We ran DFT (r2SCAN) on the LiCu3MgSi2S7(021) surface (Cc) (remark: may be polar) and found that its surface energy σ is 0.53 J/m².